Crystal, Symmetry, Theory, Result
CO, Pnma, HSE06+D3, net magnetization 0.0 Bohr magnetons per atom
Cu4ZrTe4, I-42m, r²SCAN, shear modulus of elasticity 29 GPa; Young's modulus of elasticity 74 GPa